With MACE-MPA-0 (machine-learned potential), we obtain for CaHfSb2 (R3m) a shear modulus (VRH average) of 28.21 GPa, a Young's modulus E in the Hill approximation of 71.75 GPa, a stiffness matrix element C11 of 82.49 GPa, a stiffness matrix element C12 of 26.86 GPa, a stiffness matrix element C13 of 42.10 GPa and a stiffness matrix element C33 of 88.65 GPa.
With PET-OMat-S (machine-learned potential), we obtain for Ir2CoNi (I-4m2) a shear modulus (VRH average) of 127.0 GPa, a Young's modulus E in the Hill approximation of 323.6 GPa, a stiffness matrix element C11 of 342.9 GPa, a stiffness matrix element C12 of 191.3 GPa, a stiffness matrix element C13 of 174.9 GPa and a stiffness matrix element C33 of 384.8 GPa.
Calculations on YCaNaF$_6$ (P3) with PBEsol yield a shear modulus (VRH average) of 45.62 GPa, a Young's modulus E in the Hill approximation of 116.1 GPa, a stiffness matrix element C11 of 140.2 GPa, a stiffness matrix element C12 of 52.38 GPa and a stiffness matrix element C13 of 57.11 GPa.
With PET-OMat-S (machine-learned potential), we obtain for CuZnBa$_4$O$_6$ (C2/m) a shear modulus (VRH average) of 34.32 GPa, a Young's modulus E in the Hill approximation of 89.33 GPa, a Poisson's ratio ν$_H$ in the Hill approximation of 0.301, a longitudinal wave velocity of the polycrystalline aggregate of 4.504 km/s, a polycrystalline transverse sound velocity of 2.401 km/s and a θ$_D$ from the mean sound velocity of 304.7 K.
With MACE-MPA-0 (machine-learned potential), we obtain for Zn$_4$Ni$_2$Mn (R-3m) a shear modulus (VRH average) of 40.76 GPa, a Young's modulus E in the Hill approximation of 106.5 GPa, a stiffness matrix element C11 of 207.6 GPa, a stiffness matrix element C12 of 98.32 GPa, a stiffness matrix element C13 of 31.72 GPa and a stiffness matrix element C33 of 130.9 GPa.
Calculations on BiSeO (I4/mmm) with PBEsol yield a shear modulus (VRH average) of 19.99 GPa, a Young's modulus E in the Hill approximation of 55.22 GPa, a stiffness matrix element C11 of 131.8 GPa, a stiffness matrix element C12 of 78.77 GPa and a stiffness matrix element C13 of 43.17 GPa.
With PET-MAD-S 1.6+D3(BJ) (machine-learned potential), we obtain for Cd3Hg2S2Te3 (Imm2) a shear modulus (VRH average) of 14.04 GPa, a Young's modulus E in the Hill approximation of 38.26 GPa, a Poisson's ratio ν$_H$ in the Hill approximation of 0.363, a longitudinal wave velocity of the polycrystalline aggregate of 3.179 km/s, a polycrystalline transverse sound velocity of 1.475 km/s and a θ$_D$ from the mean sound velocity of 158.3 K.
Calculations on Bi$_4$Sc$_7$Zr (I-42m) with PET-OMat-S (machine-learned potential) yield a shear modulus (VRH average) of 27.53 GPa, a Young's modulus E in the Hill approximation of 72.52 GPa, a stiffness matrix element C11 of 122.4 GPa, a stiffness matrix element C12 of 30.30 GPa, a stiffness matrix element C13 of 37.03 GPa and a stiffness matrix element C33 of 143.6 GPa.